First-principles data

SrMgPd(100) surface (space group No. 62), film thickness 7.5 Å | PBEsol | surface energy 0.90 J/m²
Ir2Co5 (space group C2/m), (001) surface, 16.8 Å film | MACE-MPA-0 (machine-learned potential) | surface energy 2.49 J/m²
CoRuP₂(001) surface (space group No. 11), film thickness 5.8 Å | MACE-MPA-0 (machine-learned potential) | surface energy 1.30 J/m²
InAl₂P₂Sb(112̄0) surface (space group No. 156), film thickness 4.1 Å | LDA (remark: doubtful: it includes the strain energy of another functional's geometry) | surface energy 0.55 J/m²
Ti₅In(101̄0) surface (space group No. 189), film thickness 8.7 Å | PBEsol | surface energy 2.27 J/m²
CaAl₂Se₄(100) surface (space group No. 97), film thickness 7.4 Å | WC (remark: doubtful: it includes the strain energy of another functional's geometry) | surface energy 0.18 J/m²
CrN(112̄0) surface (space group No. 194), film thickness 5.3 Å | PBEsol | surface energy 2.78 J/m²
Y₂Se₃(001) surface (space group No. 70), film thickness 12.1 Å | PET-MAD-S 1.6 (machine-learned potential) | surface energy 0.55 J/m²
CdZn₂Se₃(112̄0) surface (space group No. 156), film thickness 6.1 Å | r2SCAN | surface energy 0.39 J/m²
SrAu₂AgZn₂(112̄0) surface (space group No. 164), film thickness 4.5 Å | SevenNet-l3i5 (machine-learned potential) | surface energy 0.59 J/m²
InSn₂Se₄(110) surface (space group No. 122), film thickness 3.5 Å | PBEsol | surface energy 0.43 J/m²
MgTl₂Cl₄(110) surface (space group No. 12), film thickness 10.8 Å | r2SCAN | surface energy 0.19 J/m²
BaCaBiBr(101̄1) surface (space group No. 166), film thickness 9.0 Å | optB88-vdW (remark: doubtful: it includes the strain energy of another functional's geometry) | surface energy 0.55 J/m²
PdNiAu₆(100) surface (space group No. 139), film thickness 8.1 Å | EAM (force field) | surface energy 1.15 J/m²
Pt₈PdAl₂(001) surface (space group No. 12), film thickness 5.9 Å | PBEsol | surface energy 2.03 J/m²
Zr₃Rh₂AuAl₃(101̄0) surface (space group No. 189), film thickness 18.8 Å | PBEsol | surface energy 2.19 J/m²
LaBi₃(100) surface (space group No. 139), film thickness 4.7 Å | r2SCAN+SOC (remark: doubtful: it includes the strain energy of another functional's geometry) | surface energy 0.51 J/m²
Cs2AuCdO (space group P21/m), (010) surface, 4.9 Å film | r2SCAN+D3(BJ) | surface energy 0.33 J/m²
Ru₂CoAl₃(101̄0) surface (space group No. 164), film thickness 10.8 Å | PBEsol | surface energy 2.95 J/m²
Sc₂Te₃(100) surface (space group No. 70), film thickness 6.1 Å | HSE06 | surface energy 0.67 J/m²
Zr₆N₅O(010) surface (space group No. 12), film thickness 14.5 Å | PBEsol | surface energy 3.19 J/m²
VO₂(101) surface (space group No. 87), film thickness 8.1 Å | LDA (remark: doubtful: it includes the strain energy of another functional's geometry) | surface energy 1.22 J/m²
YbNi4P2 (space group P42/mnm), (001) surface, 8.8 Å film | r2SCAN | surface energy 1.91 J/m²
half-Heusler YbPtSb(110) surface, film thickness 9.2 Å | SOGGA (remark: doubtful: it includes the strain energy of another functional's geometry) | surface energy 0.92 J/m²
Y3Fe2B2N3 (space group I4/mmm), (100) surface, 5.1 Å film | r2SCAN (remark: doubtful: it includes the strain energy of another functional's geometry) | surface energy 2.38 J/m²
NiSi (space group Pmmn), (100) surface, 8.8 Å film | r2SCAN | surface energy 1.63 J/m²
W4Mn (space group I4/m), (100) surface, 10.3 Å film | PBEsol (remark: doubtful) | surface energy 3.71 J/m²
Y6Rh5Ga (space group Immm), (001) surface, 21.7 Å film | r2SCAN | surface energy 1.29 J/m²
CsLiTeCl₆(112̄0) surface (space group No. 149), film thickness 9.9 Å | r2SCAN | surface energy 0.23 J/m²
Pd2Au3CuSn6 (space group P-3m1), (10-10) surface, 3.6 Å film | r2SCAN+SOC (remark: doubtful: it includes the strain energy of another functional's geometry) | surface energy 0.71 J/m²
Sc₃GeTe₂(010) surface (space group No. 70), film thickness 8.5 Å | SevenNet-l3i5 (machine-learned potential) | surface energy 0.39 J/m²
PuCoC₂(010) surface (space group No. 38), film thickness 6.7 Å | rVV10 (remark: doubtful) | surface energy 2.31 J/m²